r2SCAN+rVV10 predicts that a single Ir adatom at an A-type step on Ir(111) (remark: this method missed its lab check on barriers) has a hopping activation energy on the upper side of the step, on the terrace of 0.364 eV, an activation energy for adatom hopping along the foot of the step of 1.234 eV, an E_hop for descent over the step (from the upper edge) of 0.459 eV, an Ehrlich–Schwoebel barrier for hopping (step-descent saddle energy minus terrace saddle energy) of -0.241 eV, an interlayer diffusion barrier by the exchange (push-out) mechanism, from the upper step edge of 0.369 eV and a step-edge (Ehrlich–Schwoebel) barrier for interlayer exchange, descent saddle minus terrace saddle of -0.332 eV.

PBEsol gives a single Cu adatom at a B step (with a triangular microfacet), with Co in every second site of its edge, of Cu(111) (remark: the same calculation in r2SCAN+rVV10 missed its lab check on barriers; the added element's arrangement is assumed) a hopping activation energy on the upper side of the step, on the terrace of 0.064 eV, an activation energy for adatom hopping along the foot of the step of 0.385 eV, an E_hop for descent over the step (from the upper edge) of 0.440 eV, an Ehrlich–Schwoebel barrier for hopping (step-descent saddle energy minus terrace saddle energy) of 0.255 eV and a step-edge (Ehrlich–Schwoebel) barrier for interlayer exchange, descent saddle minus terrace saddle of 0.005 eV.

r2SCAN+rVV10 predicts that a single Ru adatom at a B step (with a triangular microfacet) of Ru(0001), with Ge in every third edge site (remark: this method missed its lab check on barriers; the adatom is metastable, as it's lower once it enters or rearranges the surface; the program warned about an electronic state; functionals disagree on its spin; the slab's magnetism may be an artefact; the added element's arrangement is assumed) has a hopping activation energy on the upper side of the step, on the terrace of 0.636 eV, an activation energy for adatom hopping along the foot of the step of 0.719 eV, an E_hop for descent over the step (from the upper edge) of 0.560 eV, an Ehrlich–Schwoebel barrier for hopping (step-descent saddle energy minus terrace saddle energy) of 0.410 eV, an interlayer diffusion barrier by the exchange (push-out) mechanism, from the upper step edge of 0.068 eV and a step-edge (Ehrlich–Schwoebel) barrier for interlayer exchange, descent saddle minus terrace saddle of -0.082 eV.

r2SCAN+rVV10 gives a lone rhodium adatom at an A step on Rh(111) whose edge has indium in every second site (remark: this method missed its lab check on barriers; the slab's magnetism may be an artefact; the added element's arrangement is assumed) a hopping activation energy on the upper side of the step, on the terrace of 0.181 eV, an activation energy for adatom hopping along the foot of the step of 0.695 eV, an Ehrlich–Schwoebel barrier for hopping (step-descent saddle energy minus terrace saddle energy) of 0.803 eV and a step-edge (Ehrlich–Schwoebel) barrier for interlayer exchange, descent saddle minus terrace saddle of 0.065 eV.